{"compound": "bixbyite In2O3", "system": "substitutional Ca on the In site, charge 0, spin 1/2, on the In site with 6 O at a mean 2.18 Å, about C1 symmetry, nucleus: In with 6 O at 2.13 to 2.20 Å, 2.16 Å from the atom with the most spin", "method": "DD-PBE0 on HSE06 geometries", "remark": "a lower, rearranged state exists; the isotropic part lacks core polarization", "isotropic hyperfine coupling constant a_iso for ¹¹⁵In [MHz]": -138, "anisotropic ¹¹⁵In hyperfine interaction constant b (A∥ = a + 2b) [MHz]": -3.34}
{"compound": "InGaZnO4", "space_group": "P2/m", "system": "vacancy of Zn next to a vacancy of Zn, Ga and Zn ordered in rows, charge -1, spin 1/2, about C1 symmetry, nucleus: In with 6 O at 2.07 to 2.30 Å, 3.9 Å from the atom with the most spin", "method": "r2SCAN on HSE06 geometries", "remark": "the isotropic part lacks core polarization", "isotropic hyperfine coupling constant a_iso for ¹¹⁵In [MHz]": -6.76, "anisotropic ¹¹⁵In hyperfine interaction constant b (A∥ = a + 2b) [MHz]": 0.23}